Calculated properties

transition-state theory with Eckart tunneling on PW6B95-D3(BJ)//ωB97X-D3(BJ) gives the homogeneous gas-phase protolytic reaction between Ti(NH2)2Br2 and NH3 producing Ti(NH2)3Br and HBr (remark: the same calculation in ωB97M-V missed its lab check on rates) a log₁₀[k_∞(100 °C)/(cm³ molec⁻¹ s⁻¹)] of -22.2, a log₁₀[k_∞(200 °C)/(cm³ molec⁻¹ s⁻¹)] of -20.3, a log₁₀[k_∞(300 °C)/(cm³ molec⁻¹ s⁻¹)] of -19.1 and a log₁₀[k_∞(400 °C)/(cm³ molec⁻¹ s⁻¹)] of -18.2. RPBE gives interstitial C at the coincidence interface of Al3Sc(111) with N-terminated TiN(111) (one solute atom per 0.87 nm², matched at 1:4 surface cells, rotated by 0°, TiN strained by -3.4% and -3.4%) (remark: not checked against measurements; an idealized interface, with no sites tried inside the TiN) an E_seg at the most stable site, relative to a bulk Al3Sc interstitial site (negative = bound) of -0.10 eV. r²SCAN on r²SCAN+rVV10 geometries gives an F atom (bonded to Ta of the surface; one of 4 alike) of reacted SF4 (split into S (on Ta) and 4 × F (on Ta)) on distorted, bare (100) slab of cubic TaN (0.65 nm⁻² coverage) (remark: the thin slab distorts; the surface is metastable, as it has a lower form; other products may be lower) a F Bader charge (ground state) of -0.67 e, a Bader charge of F with the core hole (hole charge included) of 0.00 e, a Bader electron gain ΔN of the adsorbate in response to core ionization (overestimates the transferred charge) of 0.42 and a highest minus lowest initial-state F 1s core-level shift (CLS) among like atoms of 0.16 eV. r²SCAN on HSE06 geometries gives Li on Zn's site next to Na on Zn's site in wurtzite ZnO in P63mc (charge -1, spin 1/2, about C1 symmetry, nucleus: O with 2 Zn at 1.99 to 2.01 Å, 1 Li at 2.04 Å and 1 Na at 2.28 Å, with the most spin) a ¹⁷O quadrupolar coupling constant C_Q of -7.28 MHz and a Voronoi spin population of the atom of 0.531 electrons. ωB97M-V//ωB97X-D3(BJ) (ωB97X-V for some structures) gives the gas-phase silylation Ni(dmap)2 + SiH2Cl2 → Ni(SiHCl2)(dmap) + Hdmap (Hdmap: 1-dimethylamino-2-propanol, dmap: 1-dimethylamino-2-propoxide) (remark: not checked against measurements) a ΔH_TS (T = 298 K, triplet, step 1/2, rel. to separated reactants) of 40.8 kJ mol⁻¹. HSE06 on r²SCAN geometries gives an extra Ni atom in amorphous Nb2O5 (charge 0, mean over cells' lowest sites) (remark: not checked against measurements; a learned potential made the glass; charge or spin leaves the guest in some cells; an electronic state is unsure) a solution energy relative to a free Ni atom of -2.45 eV. DD-PBE0 on HSE06 geometries predicts that Be at the B position complexed with Be at the B position in h-BN (at the measured lattice, charge -1, spin 1/2, about C2 symmetry, nucleus: B with 3 N at 1.41 to 1.47 Å, 3.86 Å from the atom with the most spin, mean of 2 alike) has an isotropic component of the boron-11 hyperfine interaction of 2.32 MHz, an axial part b of the boron-11 hyperfine tensor (where A∥ = a + 2b) of 0.99 MHz, a C_Q(¹¹B) of 3.71 MHz and a Voronoi spin population of the atom of 0.003 electrons. PBEsol predicts that the band of the C-O stretch of O bonded to C and two Mo (the lower in wavenumber of 2 such; one mode per cell) at the reacting site after the step CoCp(CO)2 → Co(C5H5)(CO)* + CO* on Mo(110) (clean) (1.1 nm² surface cell) (remark: the product may have lower forms) has a mean internuclear distance r of the bonds taking part in the stretch of 1.350 Å. ωB97X-D3(BJ) predicts that the gas-phase abstraction Rh(MeCp)(chd) + O → Rh(cyclo[C(CH2)CHCHCHCH])(chd) + OH (chd: 1,3-cyclohexadiene) has a ΔS_act at 298 K and 1 bar (triplet PES, separated reactants as reference) of -131.9 J/(mol K) and a ΔZPE‡ relative to separated reactants (triplet path) of -12.1 kJ mol⁻¹. binary-encounter-Bethe (BEB) theory on G0W0 levels//ωB97X-D3(BJ) predicts that gaseous SbPhCl2 (name: dichloro(phenyl)antimony) (remark: not checked against measurements) has a peak position of the electron-impact ionization cross section of 68 eV. LAK on r²SCAN geometries gives an In atom (bonded to 5 O at 2.08 to 2.28 Å) in a-InGaO (In:Ga = 3:1) (defect-free, melt-quenched sample 8) (remark: such values missed their lab check, which had only other elements; a learned potential made the glass) a C_Q(¹¹⁵In) of -258 MHz. r²SCAN+rVV10//rev-vdW-DF2 gives Si3H8 adsorbed on Si-terminated Mo3Si(110) precovered with 8.9 Cl per nm² (supercell area of 1.35 nm²) (remark: the same calculation in rev-vdW-DF2 missed its lab check on clean surfaces) an adsorption energy (negative values indicate binding) of -0.46 eV. PBE0-D3(BJ) on r²SCAN+rVV10 geometries predicts that the reaction Si-O + H2O → Si-OH + H-O of one molecule with one Si-O bond in vitreous TiSi2O6 (local geometry of one site picked for a low-energy final state: 1.64 Å bond from the attacked Si (4 O ligands) to the leaving O (bound to 1 Si and 1 Ti, 140° apart)) (remark: not checked against measurements; a learned potential made the glass; other bonds change too; the search is unsure in glasses with a metal) has a pre-reaction complex (PRC) formation energy from the free gas molecule and the empty glass host of -0.78 eV. HSE06 predicts that defect complex of Al_In and F near the interface of amorphous HfO2 on amorphous In2O3 (3.0 angstroms inside the In2O3 (amorphous) from interface 1) (remark: one site in one model; includes a wider rearrangement of the stack; not checked against measurements) has a binding energy E_b referenced to an isolated F atom, positive for a bound state, for the Fermi level at the conduction band minimum of amorphous In2O3 of 4.14 eV. RPBE on r²SCAN geometries gives vacancy-mediated migration of Mo in Ru2Al3 in I4/mmm (substitutional on the Ru site, paired with V_Ru) (remark: not checked against measurements) a binding energy of the solute–vacancy pair (positive values mean binding) of 0.25 eV. r2SCAN predicts that an In atom (bonded to 5 O; 3.82 Å from the defect) at interstitial H (charge +1; as a hydroxyl; nearest metals In at 2.6 Å, In at 2.7 Å, In at 2.8 Å, In at 2.9 Å and In at 3.1 Å) in a-InZnO (In:Zn = 5:1) (remark: such values missed their lab check, which had only other elements; a learned potential made the glass) has a C_Q(¹¹⁵In) of -180 MHz and an asymmetry parameter of the nuclear quadrupole interaction of 0.21. r²SCAN+rVV10 predicts that polar Pca2₁ ZrO2 containing La on 6.25% of cation sites together with compensating O-site vacancies on 1.56% of O sites (epitaxially strained to the (111) plane of the polar phase at +2% biaxial strain, in its own lowest-energy orientation, single Zr30La2O63 SQS) has a crystal volume per cation-sublattice site of 35.32 Å3 and an average in-plane stress (positive = tensile, negative = compressive) of 5.6 GPa. HSE06 gives Sc on Hf's site next to a vacancy of O in monoclinic HfO2 in P21/c (on the O site with 3 Hf neighbours at a mean 2.08 Å, net spin 1 μB at charge 0 and 0 μB at charge -1, in a metastable form at charge -1) (remark: such energies were too low in their lab check) a vertical luminescence energy for conduction-band electron capture, initial defect charge 0 of 0.19 eV and a vertical photoionisation energy for electron release from charge state -1 of 2.13 eV. HSE06 on r²SCAN geometries gives a Zn atom (bonded to 5 O; 3.26 Å from the defect) at an O vacancy with one H 2.1 Å away (charge -1; as H on metal; the missing O was bonded to 1 In, 1 Ga and 1 Zn; the metals nearest to the vacant site are Zn at 1.5 Å, Ga at 1.6 Å, In at 2.4 Å, Ga at 3.1 Å and Zn at 3.3 Å) in amorphous phase of In-Ga-Zn-O with 1:3:2 cation stoichiometry (remark: such values missed their lab check; a learned potential made the glass; the structure isn't a minimum in HSE06; metals trap two of the electrons, and in HSE06 such forms are almost never as stable as charge +1) a nuclear quadrupole coupling constant C_Q of ⁶⁷Zn of 18.5 MHz. HSE06 predicts that Co at the Zr position in monoclinic ZrO2 (charge 0, spin 5/2, about C1 symmetry, nucleus: O with 3 Zr at 2.13 to 2.30 Å and 1 Co at 2.15 Å, 2.15 Å from the atom with the most spin) has a spin-up minus spin-down p occupation in the atom's PAW sphere of 0.065 electrons. LDA predicts that polar orthorhombic (Pca21) HfO2 with Ba on 6.25% of the cation sites and Ta on 12.5% of the cation sites (relaxed lattice parameters and positions (zero stress), one Hf26Ta4Ba2O64 SQS, no configurational averaging) (remark: not checked against measurements) has a bulk modulus (Voigt–Reuss–Hill average) of 211 GPa and a polycrystalline shear modulus in the Hill approximation of 104 GPa. HSE06 ΔSCF on r²SCAN geometries predicts that Mo in an interstitial position in GaN (charge +4, atom: Mo with 5 N at 1.75 to 2.26 Å and 5 Ga at 2.44 to 2.63 Å, part of the defect) (remark: such values missed their lab check, which had only other elements) has a Mo 3d BE shift referenced to the molybdenum-on-gallium defect with charge +3 of -1.32 eV. LAK on r²SCAN geometries gives an O atom (bonded to 2 In and 1 Ga; to 2 In and 2 Ga without the defect; 3.47 Å from the defect) at interstitial H (charge +1; as a hydroxyl; nearest metals Ga at 2.4 Å, Ga at 2.5 Å, In at 2.6 Å, Ga at 2.9 Å and In at 3.3 Å) in a-InGaO (In:Ga = 1:2) (remark: such values missed their lab check; a learned potential made the glass; includes a lasting rearrangement of the glass) a ¹⁷O QCC (C_Q) of 4.55 MHz. r2SCAN predicts that a single additional Ir atom in NbC in Fm-3m (occupying a C site after displacing its C atom) has a net Bader charge of iridium of -1.17 e, an Ir site moment, m(Ir) of 0 μB, a trace of the relaxation volume tensor of 21.5 Å3, a closest Ir-C contact of 2.07 Å and a closest Ir-Nb contact of 2.45 Å.